First-principles data

With PET-OMAD-S (machine-learned potential), we obtain for HfZrSi2O8 (I-4m2) (-1.5% biaxial strain in the (001) plane) an atomic volume of 10.6 Å³/atom.

With DFT-LDA, we obtain for TiHfO4 (Cmmm) ((001) plane strained biaxially by -0.8%) an atomic volume of 11.0 Å³/atom.

With WC, we obtain for HfNb5C3N3 (Cm) an atomic volume of 11.1 Å³/atom.

With DFT-LDA, we obtain for SnSi3O8 (C2) an atomic volume of 14.2 Å³/atom.